Calculated properties

According to ωB97M-V//ωB97X-D3(BJ), the gas-phase abstraction Mo((CH3)3CN)2(N(CH3)2)2 + CH3 → Mo((CH3)3CN)2(CH3NCH2)(N(CH3)2) + CH4 has a Eckart tunneling factor at the highest transition state (100 °C) of 4.2, a Eckart tunneling factor at the highest transition state (200 °C) of 2.4, a Eckart tunneling factor at the highest transition state (300 °C) of 1.8 and a Eckart tunneling factor at the highest transition state (400 °C) of 1.5.
At the r²SCAN on HSE06 geometries level, the point defect Si<sub>i</sub> in 3C-silicon carbide [F-43m] (3C polytype, charge +3, spin 1/2, about C3v symmetry, nucleus: Si with 4 C at 1.81 to 2.01 Å and 1 Si at 2.40 Å, 2.4 Å from the atom with the most spin, mean of 3 alike) (remark: the cell is far too small for this state) shows a net spin on the atom (in its Voronoi cell) of 0.028 electrons.
At the transition-state theory on HSE06-D3(BJ)//r²SCAN+rVV10 level, the etch step (*Ge)GeHF2 + HCl(g) → *GeH + GeHClF2(g) (HCl breaking the last Ge-Ge back bond) on Ge(111):H (1 H per top Ge) (1.25 nm² cell) (remark: r2SCAN+rVV10 missed its lab check on barriers) shows a log10 of the rate of crossing the barrier in s⁻¹ (from the gas at 1 Torr, per free site, 25 °C) of -20.2, a log10 of the rate of crossing the barrier in s⁻¹ (from the gas at 1 Torr, per free site, 250 °C) of -10.2, a log10 of the rate of crossing the barrier in s⁻¹ (from the gas at 1 Torr, per free site, 600 °C) of -4.8, a log10 of the rate constant of crossing the barrier in s⁻¹ (from the adsorbed state, 25 °C) of -15.4, a log10 of the rate constant of crossing the barrier in s⁻¹ (from the adsorbed state, 250 °C) of -3.6 and a log10 of the rate constant of crossing the barrier in s⁻¹ (from the adsorbed state, 600 °C) of 2.6.
At the LAK on r²SCAN geometries level, an In atom (bonded to 6 O at 2.12 to 2.33 Å) in amorphous In-Zn-O with In:Zn = 2:1 (defect-free, quenched sample 5) (remark: such values missed their lab check, which had only other elements; a learned potential made the glass) shows a quadrupole coupling C_Q of ¹¹⁵In of -157 MHz.
At the HSE06 on r²SCAN+rVV10 geometries level, La-substituted polar orthorhombic HfO<sub>2</sub> with La on 6.25% of cation sites and 1.56% of the O sites vacant to compensate it (clamped to the polar phase's (111) plane at -2% biaxial strain, in its own lowest orientation, one quasi-random Hf30La2O63 cell) (remark: not checked against measurements) shows a highest filled level relative to the polar Pca21 film's (aligned at the anions) of -0.01 eV and a lowest empty level relative to the polar Pca21 film's (aligned at the anions) of 0.17 eV.
According to r2SCAN, an O atom (bonded to 4 In; 3.53 Å from the defect) at interstitial H (charge -1; as H on metal; nearest metals In at 1.9 Å, In at 2.0 Å, In at 2.9 Å, In at 3.1 Å and In at 3.3 Å) in amorphous In-Zn-O with In:Zn = 5:1 (remark: such values missed their lab check; a learned potential made the glass; usually not the lowest form at this charge; includes a lasting rearrangement of the glass) has a quadrupole coupling C_Q of ¹⁷O of -2.39 MHz and a field-gradient asymmetry η of 0.36.
At the HSE06 level, La on Al's site in alpha-Al2O3 [R-3c] (in its lowest form at each charge) (remark: not checked against measurements) shows a relaxation volume (charge 0) of 18.0 Å³, a slope of the formation energy with tensile biaxial strain in the (001) plane (charge 0) of -611 meV/% and a slope of the formation energy with tensile strain under uniaxial stress along [100] (charge 0) of -214 meV/%.
At the r2SCAN level, an O atom (bonded to 1 In and 2 Ga; 2.42 Å from the defect) at interstitial H (charge -1; as H on metal; nearest metals Zn at 1.7 Å, Ga at 2.0 Å, In at 2.2 Å, In at 2.3 Å and Zn at 2.9 Å) in a-In–Ga–Zn–O with cation ratio In:Ga:Zn = 2:3:1 (remark: not checked against measurements; a learned potential made the glass; usually not the lowest form at this charge; without the cell's charged background, about 0.2 eV higher per unit of positive charge; with the core hole its sign may differ) shows an initial-state O 1s binding-energy shift (relative to its element's mean in the defect-free film) of -0.53 eV and an initial-state O 1s binding-energy shift (relative to the same atom without the defect) of 0.01 eV.
At the DD-RSH-CAM level, the point defect Mn<sub>Zr</sub> in HZO (HfZrO<sub>4</sub>) [Cmmm] (remark: less sure for a partly filled d or f shell; this method missed its lab check) shows a transition level above valence band (-1/-2) of 2.97 eV and a transition level below conduction band (-1/-2) of 3.55 eV.
At the HSE06 level, an O monovacancy close to the am-Al<sub>2</sub>O<sub>3</sub>/beta-Ga<sub>2</sub>O<sub>3</sub>(-201) heterointerface (3.4 Å into the amorphous Al2O3 from interface 1, at a site bonded to 3 Al) (remark: one site in one model) shows a net spin moment (charge state 0) of 0.00 μB and a shortest distance across the vacancy, Al-Al (charge state 0) of 2.56 Å.
At the harmonic transition-state theory on RPBE//rev-vdW-DF2 level, the reaction Zr(N(CH3)2)3(Cp)* → Zr(CH3NCH2)(N(CH3)2)2(Cp)* + H* on Al-terminated D023-ZrAl3(110) (remark: the reactant is unbound in this method, so this means little) shows a log10 of the forward rate constant in s⁻¹ (200 °C) of 1.8, a log10 of the forward rate constant in s⁻¹ (300 °C) of 3.5 and a log10 of the forward rate constant in s⁻¹ (400 °C) of 4.7.
At the r²SCAN+rVV10 level, the reaction O-H* + O-Sn(iPr)(NMe2)2* → (O)2Sn(iPr)(NMe2)* + HNMe2 (later ligand exchange; following O-H* + Sn(iPr)(NMe2)3 → O-Sn(iPr)(NMe2)2* + HNMe2; the grafted Sn is bonded to one O of the surface) on OH-functionalized amorphous SiO<sub>2</sub> (4.1 groups/nm²) (1.45 nm² cell) (remark: this method missed its lab check on barriers; may be largely strain; one patch of a glass that a learned potential made) shows an activation barrier of 0.28 eV, a reverse barrier (from the adsorbed products) of 0.51 eV and an overall barrier (largest rise from any state to a later one, desorption included) of 0.87 eV.
According to r2SCAN, the C<sub>As</sub>–Sn<sub>Ga</sub> center in zinc-blende gallium(III) arsenide [F-43m] (in its lowest form at each charge) has a relaxation volume (charge 0) of -16.2 Å³, a slope of the formation energy with tensile biaxial strain in the (001) plane (charge 0) of 84 meV/%, a slope of the formation energy with tensile strain under uniaxial stress along [110] (charge 0, minimum over orientations) of 38 meV/% and a slope of the formation energy with tensile strain under uniaxial stress along [110] (charge 0, maximum over orientations) of 44 meV/%.
At the optB88-vdW on rev-vdW-DF2 geometries level, an ordered monolayer of the silanetriol C18H40O3Si (O-H* + R-Si(OH)3 → O-Si(OH)2R* + H2O, R = octadecyl) on hydroxylated rutile SnO2(110), with 4.7 terminal OH and 4.7 bridging OH per nm² (remark: this kind of calculation missed its lab check; sensitive to the slab's thickness; the silanes aren't cross-linked) shows a packing density with the lowest energy per molecule (out of 3.11 and 4.66) of 3.11 molecules/nm².
At the r2SCAN level, barium fluoride (BaF<sub>2</sub>) [Fm-3m] (fluorite-type structure, in tension along [100], other stresses relaxed) (remark: past the first instability in r2SCAN) shows a shortest F-F distance (among the unstrained crystal's neighbours, at the highest stress) of 3 Å, a longest F-F distance (among the unstrained crystal's neighbours, at the highest stress) of 4.65 Å, a shortest Ba-F distance (among the unstrained crystal's neighbours, at the highest stress) of 3.14 Å and a longest Ba-F distance (among the unstrained crystal's neighbours, at the highest stress) of 3.14 Å.
According to PBEsol on r²SCAN+rVV10 geometries, perovskite BaTiO3 with 2 K for Ba and 2 Nb for Ti in 8 formula units (one quasi-random cell, stress-free, space group Cm, pseudocubic axes a ≤ b ≤ c) (remark: this method missed its lab check) has an optical permittivity along a of 5.96, an optical permittivity along b of 5.96 and an optical permittivity along c of 5.58.
At the ωB97X-D3(BJ) level, the vapor-phase oxidative addition Rh(Me-amd)(CO)<sub>2</sub> + Cl<sub>2</sub> ⟶ Rh(Me-amd)Cl<sub>2</sub>(CO)<sub>2</sub> (Me-amd: N,N'-dimethylacetamidinate) (remark: a species has a lower, rearranged form; the path may end in a higher isomer of the product) shows a Cl-Cl distance (broken bond, in the product) of 4.67 Å, a Cl-Cl Mayer bond order (broken bond, in the product) of 0.08, a Rh-Cl distance (shorter new bond in the product) of 2.32 Å, a Rh-Cl Mayer bond order (shorter new bond in the product) of 1.06, a Rh-Cl distance (longer new bond in the product) of 2.34 Å and a Rh-Cl Mayer bond order (longer new bond in the product) of 0.96.
At the RPBE//rev-vdW-DF2 level, cyclo[CH2CH2CH2CHCH] adsorbed on Al-terminated Ni2Al3(10-11) (remark: the same calculation in rev-vdW-DF2 missed its lab check) shows an adsorption energy (negative if bound) of -0.78 eV and a formation energy (against CH4(g) and H2(g)) of 4.59 eV.
At the ωB97M-V/SMD//B3LYP-D4 with 12 explicit outer waters level, the aqueous species Cd(SO<sub>4</sub>)(OH)(H<sub>2</sub>O)<sub>3</sub>⁻ (trigonal bipyramidal, singlet, ligand bound by 1 sulfuryl O; ligand, in any protonation state: sulfate) shows a total intrinsic atomic orbital charge on the outer waters of -0.16 e.
According to RPBE//rev-vdW-DF2, the reaction MoH2Cp2(g) + NH3(g) → MoN(s) + 25/6 C2H2(g) + 5/3 CH4(g) (remark: this method missed its lab check, putting depositions too far uphill) has an electronic reaction energy of 6.14 eV, a reaction free energy with each gas at 1 bar (200 °C) of 2.77 eV, a reaction free energy with each gas at 1 bar (300 °C) of 2.14 eV and a reaction free energy with each gas at 1 bar (400 °C) of 1.50 eV.
At the HISS level, interstitial O near the interface of Hf0.5Zr0.5O2/SiO2 on Si(001) (1.5 Å into the amorphous SiO2 from interface 3, the second interface of SiO2 with Hf0.5Zr0.5O2, bonded to 1 O + 1 Si at charge 0, bonded to 2 Si at charge -2) (remark: one site in one model; shallow levels aren't counted) shows a stable charge across the gap of Si of -2 e.
At the ωB97X-D3(BJ) level, the product complex of the gas-phase ligand exchange Co(acac)2 + Si2H6 → CoH(acac) + CH3C(O)CHC(CH3)OSiH2SiH3 (quartet; acac: acetylacetonate) shows a Si-O distance (bond that the reaction forms) of 1.70 Å and a Si-O Mayer bond order (bond that the reaction forms) of 0.99.
At the PBE0-D4//rev-vdW-DF2 level, solid Ti(C11H19N2)3(C2H2N3) (C11H19N2 has SMILES CC(C)(C)c1cc(C(C)(C)C)[n-]n1, C2H2N3 has SMILES c1nc[n-]n1) (molecular crystal, space group P21/c, 4 formula units per primitive cell) (remark: the same calculation in rev-vdW-DF2 missed its lab check on differences between like compounds) shows a static sublimation energy (no vibrations) of 152.6 kJ/mol, a sublimation enthalpy at 298 K (estimated as the static energy minus 2RT) of 147.7 kJ/mol and a D4 dispersion part of the static sublimation energy of 173.6 kJ/mol.
According to PBEsol ΔSCF on r²SCAN+rVV10 geometries, a surface Hf atom (bonded to 6 O, and to N of the adsorbate; 1.8 Å below the adsorbate-free surface's top heavy atom) beside the adsorbed product of the step O-Sn(NMe2)3* + H2O → O-Sn(NMe2)2(OH)* + HNMe2 (earlier: Sn(NMe2)4 binds at O-H and loses NMe2 as HNMe2) on surface-hydroxylated m-HfO<sub>2</sub>(-111) (2.3 OH_t and 2.3 OH_br per nm²) (coverage 0.76 per nm²) (remark: its lab check passed, but had no case like this; the product may have lower forms; less sure for a transition metal in a compound) has a core-level Hf 4f7/2 binding-energy shift (relative to the substrate's own line) of 0.07 eV.